Calculated properties

- α-cristobalite SiO2(101) with 4.9 F per nm², one impact of a neutral 50 eV Ar atom, incident along the normal, aimed at a point 0.1 Å from the highest Si atom, on a line that passes 0.72 Å from F 1.3 Å above the top and 0.10 Å from Si 0.1 Å below the top, slab at 0 K: r2SCAN+rVV10 on r2SCAN geometries (remark: not checked against measurements; one trajectory, not a mean) lasting energy change (of the relaxed slab and whatever left it, at rest, over the untouched slab and the free projectile) 4.31 eV
- clean (-111) surface of monoclinic HfO2, one impact of a neutral 25 eV Ne atom, perpendicular impact, aimed 0.80 Å laterally from an O atom lying 1.2 Å beneath the top and 1.59 Å from a Hf atom 1.2 Å beneath the top, 0 K slab: r2SCAN+rVV10 on r2SCAN geometries (remark: not checked against measurements; one trajectory, not a mean) lasting energy change (of the relaxed slab holding the Ne and whatever left it, at rest, over the untouched slab and the free projectile) 2.28 eV
- non-crystalline Al2O3 with F, in reconstructed form, one impact of a neutral 15 eV Ar atom, 0° incidence, targeted 0.1 Å from the highest atom, which is F, passing 0.07 Å from F 1.3 Å over the top and 0.98 Å from Al level with the top, 0 K slab: PBEsol on r2SCAN geometries (remark: not checked against measurements; one trajectory, not a mean; a learned potential made the glass) lasting energy change (of the relaxed slab and whatever left it, at rest, over the untouched slab and the free projectile) 1.26 eV
- Si(100)-(2×1), with one H on each dimer atom, one impact of a neutral 50 eV Ar atom, incident at 75° from the normal, on a line that passes 1.98 Å from H 1.4 Å above the top and 1.01 Å from H 1.4 Å above the top, slab at 0 K: RPBE on r2SCAN geometries (remark: not checked against measurements; a longer run might end differently; one trajectory, not a mean) lasting energy change (of the relaxed slab and whatever left it, at rest, over the untouched slab and the free projectile) 2.55 eV